First-principles data

crystal & case & functional & remark & Ti 2p3/2 core-level shift with respect to the substrate line [eV] & ΔBE_initial(Ti 2p3/2) vs. substrate peak [eV] & final-state term of ΔE$_{B}$(Ti 2p3/2) relative to the substrate peak [eV] \\
\hline
hydroxylated anatase TiO$_{2}$(001) slab with 4.7 terminally bound OH per nm² of surface & surface Ti atom (bonded to 5 O, and to F of the adsorbate; 1.6 Å below the adsorbate-free surface's top heavy atom; one of 2 alike) beside reacted XeF2 (split into Xe (with no bond to the surface) and 2 × F (on Ti)), coverage 0.78 × 10¹⁴ cm⁻² & r2SCAN ΔSCF on r2SCAN+rVV10 geometries & its lab check passed, but had no case like this; the real surface's full reconstruction is left out; other products may be lower; less sure for a transition metal in a compound & 0.01 & -0.35 & 0.36 \\